Crystal  Space group  Method  Calculated density [g/cm^3]  Energy relative to competing phases [meV per atom]  Cohesion energy [eV per atom]  Density of states at the Fermi level [per eV per atom]
Y6CoBi2  Imm2  r²SCAN+rVV10  6.71  13  4.58  0.47